Sr2Pd4CuP3 [P-4m2] / r2SCAN meta-GGA / mean Bader charge (Sr) 1.41 e / mean Bader charge (Pd) -0.34 e / mean Bader charge (Cu) 0.08 e / mean Bader charge (P) -0.51 e
Ba3Ni2P4 [C2/m] / HSE06 hybrid DFT / calculated band gap 0.00 eV
C20H30Cl2O2P2Pt [P-1] / r2SCAN+rVV10 / nearest neighbours (H–O) 0.98 Å / nearest neighbours (H–C) 1.08 Å / nearest neighbours (C–C) 1.39 Å / nearest neighbours (P–O) 1.61 Å / nearest neighbours (H–Cl) 2.08 Å / nearest neighbours (Pt–Cl) 2.32 Å
ErO2Rb [R-3m] / r2SCAN shifted to the HSE06 gap / refractive index at 589 nm (across c) 1.87 / refractive index at 589 nm (along c) 1.81
CoMnP [Pnma] / r2SCAN meta-GGA / plasma frequency 2.15 eV / rms Fermi velocity 2.60 ×10⁵ m/s / resistivity times mean free path 32.8 ×10⁻¹⁶ Ω m² / lowest plasma frequency 2.06 eV / highest plasma frequency 2.23 eV / resistivity times mean free path along best axis 32.6 ×10⁻¹⁶ Ω m²
Ag3Co2La8 [C2/m] / r2SCAN meta-GGA / volume 29.7 Å³/atom
Ga2IrPdSr [P4/nmm] / r2SCAN meta-GGA / bulk modulus 107 GPa
CsH8Rb3Zn2 [P-3m1] / r2SCAN shifted to the HSE06 gap / refractive index at long wavelengths 1.66 / electronic permittivity 2.76 / refractive index at 589 nm 1.70 / birefringence at long wavelengths 0.026 / birefringence at 589 nm 0.035 / Abbe number 22